Calculated properties

Task: estimate the r2SCAN+rVV10 result for C14H12N4O3S (P21).
Answer: DOS effective mass m_d* of the conduction band 15 m₀, electron effective density of states (Nc) at 300 K 1.5e+21 cm⁻³, ΔE to next CB 0.00 eV, effective mass of holes 6.3 m₀, m*_DOS,h 5.7 m₀ and VB effective density of states at 300 K 3.4e+20 cm⁻³

Task: estimate the r2SCAN meta-GGA result for VAlGd₃S₇ (P6₃).
Answer: DOS effective mass m_d* of the conduction band 7.7 m₀, electron effective density of states (Nc) at 300 K 5.3e+20 cm⁻³, energy distance to the next-lowest conduction band with the same spin orientation 0.01 eV, effective mass of holes 2.4 m₀, m*_DOS,h 4.6 m₀ and VB effective density of states at 300 K 2.5e+20 cm⁻³

Task: estimate the r2SCAN+rVV10 result for Na8Bi2Te (Immm).
Answer: DOS effective mass m_d* of the conduction band 0.088 m₀, electron effective density of states (Nc) at 300 K 6.5e+17 cm⁻³, ΔE to next CB 1.53 eV, effective mass of holes 0.56 m₀, m*_DOS,h 1.2 m₀ and VB effective density of states at 300 K 3.2e+19 cm⁻³

Q: What does r2SCAN+U+rVV10 give for VPb₂RbCl₈ (P2/m)?
A: The DOS effective mass m_d* of the conduction band is 9.7 m₀, the electron effective density of states (Nc) at 300 K is 7.5e+20 cm⁻³, the energy distance to the next-lowest conduction band with the same spin orientation is 1.11 eV, the effective mass of holes is 6.4 m₀, the m*_DOS,h is 5.6 m₀ and the VB effective density of states at 300 K is 3.3e+20 cm⁻³.

Task: estimate the r2SCAN+U result for Mn2(CO3)3 (P1).
Answer: DOS effective mass m_d* of the conduction band 3.3 m₀, electron effective density of states (Nc) at 300 K 1.5e+20 cm⁻³, energy distance to the next-lowest conduction band with the same spin orientation 0.25 eV, effective mass of holes 33 m₀, m*_DOS,h 12 m₀ and VB effective density of states at 300 K 1e+21 cm⁻³

Q: What does r2SCAN+rVV10 give for Rb3LaCe2Te6 (C2/m)?
A: The DOS effective mass m_d* of the conduction band is 22 m₀, the electron effective density of states (Nc) at 300 K is 2.5e+21 cm⁻³, the energy distance to the next-lowest conduction band with the same spin orientation is 0.00 eV, the m*_DOS,h is 29 m₀, the VB effective density of states at 300 K is 3.9e+21 cm⁻³ and the energy offset ΔE to the next same-spin valence band is 0.82 eV.

Task: estimate the r2SCAN meta-GGA result for KTlZnF4 (I4mm).
Answer: DOS effective mass m_d* of the conduction band 3.2 m₀, electron effective density of states (Nc) at 300 K 1.5e+20 cm⁻³, ΔE to next CB 1.57 eV, effective mass of holes 1.6 m₀, m*_DOS,h 5.8 m₀ and VB effective density of states at 300 K 3.5e+20 cm⁻³

Task: estimate the r2SCAN meta-GGA result for Cs2Li2HfS4 (C2/m).
Answer: DOS effective mass m_d* of the conduction band 1.8 m₀, electron effective density of states (Nc) at 300 K 6.2e+19 cm⁻³, ΔE to next CB 1.45 eV, effective mass of holes 1.1 m₀, m*_DOS,h 2.5 m₀ and VB effective density of states at 300 K 9.8e+19 cm⁻³

Task: estimate the r2SCAN+rVV10 result for C₄H₂N₂NiO₅S (P2₁).
Answer: DOS effective mass m_d* of the conduction band 13 m₀, electron effective density of states (Nc) at 300 K 1.1e+21 cm⁻³, energy distance to the next-lowest conduction band with the same spin orientation 0.01 eV, effective mass of holes 40 m₀, m*_DOS,h 18 m₀ and VB effective density of states at 300 K 1.9e+21 cm⁻³

Q: What does r2SCAN meta-GGA give for GdO₂ (C2/m)?
A: The DOS effective mass m_d* of the conduction band is 3.2 m₀, the electron effective density of states (Nc) at 300 K is 1.5e+20 cm⁻³, the energy distance to the next-lowest conduction band with the same spin orientation is 0.44 eV, the effective mass of holes is 1.7 m₀, the m*_DOS,h is 3.4 m₀ and the VB effective density of states at 300 K is 1.5e+20 cm⁻³.

Q: What does r2SCAN+U+rVV10 give for SnMn₂Tl₃Br₉ (P3̄m1)?
A: The DOS effective mass m_d* of the conduction band is 0.35 m₀, the electron effective density of states (Nc) at 300 K is 5.1e+18 cm⁻³, the energy distance to the next-lowest conduction band with the same spin orientation is 0.30 eV, the effective mass of holes is 1.7 m₀, the m*_DOS,h is 2.5 m₀ and the VB effective density of states at 300 K is 9.9e+19 cm⁻³.

Task: estimate the r2SCAN+U result for BaMn2Fe4O11 (Cc).
Answer: DOS effective mass m_d* of the conduction band 4.1 m₀, electron effective density of states (Nc) at 300 K 2.1e+20 cm⁻³, energy distance to the next-lowest conduction band with the same spin orientation 0.00 eV, separation between E_c↑ and E_c↓ 0.41 eV, effective mass of holes 1.8 m₀ and m*_DOS,h 1.5 m₀